According to r2SCAN+rVV10, BaHgGa2Br8 in R-3 has a Hg quadrupolar coupling constant CQ (absolute value) of 2.33 MHz and a highest nuclear quadrupole resonance frequency of mercury of 1.17 MHz. At the r2SCAN level, CaLa2Ru in C2/m, monoclinic shows a Drude plasma energy ħΩ_p of 1.76 eV, a square root of the mean-square Fermi velocity of 2.48 ×10⁵ m/s, an interconnect figure of merit ρλ of 42.7 ×10⁻¹⁶ Ω m², a lowest plasma frequency ωp of 1.60 eV, a maximum plasma energy ħω_p of 1.85 eV and a figure of merit ρλ along the optimal transport axis of 39.5 ×10⁻¹⁶ Ω m². At the r2SCAN level, Tb2Cu(SO4)2(OH)4 in P2_1/c, monoclinic (at 300 K) shows a wavenumber below which vibrational modes carry 50% of the heat current of 53 cm⁻¹. According to r2SCAN, Cs2IrF7 in C2/c, monoclinic has an Ir quadrupolar coupling constant CQ (absolute value) of 1396 MHz and a highest nuclear quadrupole resonance frequency of iridium of 699 MHz. At the r2SCAN level, Y3RuAu2 in P4/mmm shows an Au quadrupolar coupling constant CQ (absolute value) of 67.6 MHz and a highest nuclear quadrupole resonance frequency of gold of 33.8 MHz. According to r2SCAN, Sc2FeAu in P4/mmm, tetragonal has a magnon bandwidth W of 478 meV, a quadratic spin-wave dispersion coefficient of 1820 meV Å² and a magnetic exchange stiffness (Aex) of 11 pJ/m. At the r2SCAN level, InAsO4·H2O in P-1 (at 300 K) shows a wavenumber below which vibrational modes carry 90% of the heat current of 126 cm⁻¹. According to r2SCAN, SrLaO2(O2) in Cm, monoclinic has an O a-axis RMS displacement at 298 K of 0.111 Å, a b-axis RMS displacement of O at 298 K of 0.129 Å and a square root of the c-axis mean-square displacement (MSD) of O at 298 K of 0.109 Å. According to r2SCAN + spin-orbit coupling, AgCuS in Pnma, orthorhombic (remark: The undoped crystal's own electrons and holes change the coefficient by 10 μV/K or more up to 10¹⁸ per cm³ at 600 K and up to 10¹⁹ at 900 K, and the second set's often at heavier doping and lower temperature too. Those values, of which some even have their sign reversed, hang on the gap, and on giving electrons and holes the same relaxation time. r2SCAN usually makes a gap too narrow) has a S_undoped(900 K) with DOS scattering of -5 μV K⁻¹. According to r2SCAN, amorphous Sc0.9Mg0.1O1.45 on InP (remark: a learned potential made the glass; this method failed its lab check) has a dielectric film density of 3.654 g/cm3 and a gate dielectric optical permittivity ε_opt of 4.114. At the r2SCAN + spin-orbit coupling level, ScFe3Si2 in P6/mmm, hexagonal shows an orbital magnetic moment of iron with spins along c of 0.048 μB and an iron orbital moment m_orb for S ∥ a of 0.045 μB. According to r2SCAN+U shifted to the HSE06 gap, Ba2Ti6O13 in C2/m, monoclinic has a direct absorption coefficient at 589 nm of 9.8 per μm and an ideal solar cell efficiency for a 0.5 μm thick absorber with direct absorption only of 29.5 %. At the r2SCAN level, FeGeOTe in Pbcm, orthorhombic shows an antiferromagnetic transition temperature of 158 K, a mean-field critical temperature of 268 K, a ΘCW of -133 K, a magnon bandwidth W of 50 meV, a maximum magnon propagation speed of 12 km s⁻¹ and a spin-wave velocity along the slowest direction of 4.0 km s⁻¹. At the r2SCAN level, the RuSr/a-SiO2 interface (remark: a learned potential made the glass; the effective work function missed its lab check) shows a rigid work of separation of 1.905 J/m². At the r2SCAN+rVV10 level, a ZrSeS/PdSe2 van der Waals heterostructure shows an interface dipole Δ of 0.086 eV. At the r2SCAN level, the 197Au Mössbauer spectrum of NiCu2Au in P4/mmm, tetragonal shows a quadrupole splitting (QS) at the Au site of 0.12 mm/s, an electric field gradient Vzz at Au of 1.17 ×10²¹ V/m² and a η of the EFG at Au of 0.00.